DFT results

Crystal & Case & Theory & Remark & Summed spin population Σρ(C) [electrons] & Summed spin population Σρ(Co) [electrons] & Summed spin population Σρ(Si) [electrons] \\
\hline
4H-SiC & substitutional Co on the Si site, 4H polytype, Si(h) site, q = 0, S = 1/2, symmetry ~Cs & HSE06 & may be spin-contaminated & -0.53 & 1.47 & 0.06 \\